When Ga5P3As2 (#160) is calculated with GFN1-xTB (tight binding), the V/N is 23 Å3/atom.
We ran vdW-DF-cx on SnWO5 (#107) and found that its V/N is 19 Å3/atom.
We ran CHGNet 0.3.0+D3(BJ) (machine-learned potential) on CdI2-type hafnium diselenide (ε_biax = +3% in the (0001) plane) and found that its V/N is 25 Å3/atom.
We ran PBE+D3(BJ) on W4S7Se (#6) (ε_biax = -2.4% in the (001) plane) and found that its elastic strain energy is 19.98 meV/atom and its mean in-plane stress σ_∥ (positive = tensile) is -7.708 GPa.
When Ni4Cd3Si3 (Pm) (+2.4% biaxial strain in the (100) plane) is calculated with DFT-PBEsol (remark: doubtful), the elastic strain energy is 11.25 meV/atom.
We ran DFT-PBE on NbW2 (#139) (ε_biax = -1.6% in the (001) plane) and found that its V/N is 16 Å3/atom.
When Cd2Zn2S3Se (#156) (ε_biax = +3% in the (0001) plane) is calculated with Stillinger-Weber (force field), the V/N is 23 Å3/atom.
When Zn6S2Se3Te (Cm) (-1.2% uniaxial strain along [010]) is calculated with DFT-PBEsol, the a-axis lattice constant is 13.18 Å, the unit-cell parameter b is 3.930 Å, the c is 11.28 Å, the mass per unit volume is 5.158 g/cm^3, the nearest-neighbor distance averaged over all atoms is 2.386 Å and the shortest bond length from S to its first coordination sphere is 2.320 Å.